Calculations on Y4Sc2In2SN7 in Imm2 (far pair) with LDA (remark: doubtful: it includes the strain energy of another functional's geometry) yield a pair binding energy (negative = bound) of 0.175 eV.

With rVV10, we obtain for Al<sub>7</sub>SnSe<sub>6</sub>S<sub>2</sub> in Cm, no. 8 (middle pair) (remark: doubtful) a pair binding energy (negative = bound) of -0.118 eV.